Computed values

| compound | system | theory | remark | result |
|---|---|---|---|---|
| (101) surface of α-cristobalite SiO₂ with a single-silanol density of 4.9 nm⁻² | etch step (*O)3TiF + HCl(g) → (*O)2TiClF···*OH (HCl adding across the Ti-O back bond; Ti in place of the reacting Si atom), 1.63 nm² supercell | transition-state theory on rev-vdW-DF2//r2SCAN+rVV10 | r2SCAN+rVV10 missed its lab check on barriers | common logarithm of the rate in s⁻¹ per empty site for crossing the barrier from the gas at 1 Torr and 25 °C 0.6; common logarithm of the rate in s⁻¹ per empty site for crossing the barrier from the gas at 1 Torr and 250 °C 1.4; common logarithm of the rate in s⁻¹ per empty site for crossing the barrier from the gas at 1 Torr and 600 °C 2.0; log10 of the forward rate constant (s⁻¹) at 25 °C, starting from the adsorbed reactant 3.1; log10 of the forward rate constant (s⁻¹) at 250 °C, starting from the adsorbed reactant 7.0; log10 of the forward rate constant (s⁻¹) at 600 °C, starting from the adsorbed reactant 9.1 |
| a-InGaZnO₄ (low density, 4.75 g/cc) | O atom (bonded to 1 Ga and 2 Zn at 1.87 to 1.98 Å), quenched structure 4, no defects | r2SCAN with semicore states | such values missed their lab check; a learned potential made the glass | ¹⁷O C_Q 4.46 MHz |
| Si(100) 2×1 with both atoms of every dimer bearing one H | etch step (*Si)2SiF2 + H2O(g) → (*Si)SiF2(OH) + *SiH (H2O breaking the Si-Si back bond; once the site has reacted with 1 HF), surface unit cell of 1.18 nm² | transition-state theory on rev-vdW-DF2//r2SCAN+rVV10 | r2SCAN+rVV10 missed its lab check on barriers | log10 of the pseudo-first-order rate constant in s⁻¹ per free site, from the gas at 1 Torr and 25 °C -15.3; log10 of the pseudo-first-order rate constant in s⁻¹ per free site, from the gas at 1 Torr and 250 °C -8.0; log10 of the pseudo-first-order rate constant in s⁻¹ per free site, from the gas at 1 Torr and 600 °C -4.0; base-10 logarithm of the forward rate constant in s⁻¹ at 25 °C, with the adsorbed state as the initial state -8.4 |
| pristine ruthenium (0001) substrate | Ta atom (bonded to 5 N, and to 2 Ru of the surface) of intact adsorbed Ta(NMe2)5, adsorbate coverage of 0.99 per nm² | r2SCAN ΔSCF on r2SCAN+rVV10 geometries | its lab check passed, but had no case like this; its calibration, in a metal, may not carry over; at best metastable, as a reacted form is lower; less sure for a transition metal in a compound | binding energy Eb of the tantalum 4f7/2 level with respect to the Fermi energy after calibration to one experimental line 24.29 eV |
| clean (110) surface of molybdenum | reaction Ru(C6H6)(chd) → Ru(C6H6)* + chd* (Ru(C6H6)(chd) = (benzene)(1,3-cyclohexadiene)ruthenium), 1.12 nm² surface unit cell | r2SCAN+rVV10 | not checked against measurements | ΔE, separated reactants → adsorbed products -5.19 eV |